kesterite Cu2ZnSnS4, Nb_Sn, 1 out of 4 by PBEsol (remark: doubtful: it includes the strain energy of another functional's geometry) → substitution energy E_sub -0.60 eV
Ge3Si5 (space group R3m), P substituting for Si (site 2 of 5), 1 in 20 by SevenNet-l3i5 (machine-learned potential) → substitution energy E_sub 0.30 eV
RuCuAl4 (space group I422), Zn_Cu, 1 out of 4 by TPSS (remark: doubtful: it includes the strain energy of another functional's geometry) → substitution energy E_sub 0.37 eV
Y2ScInN4 (space group I-4m2), Sn_In, 1 out of 4 by RPBE (remark: doubtful: it includes the strain energy of another functional's geometry) → substitution energy E_sub 0.81 eV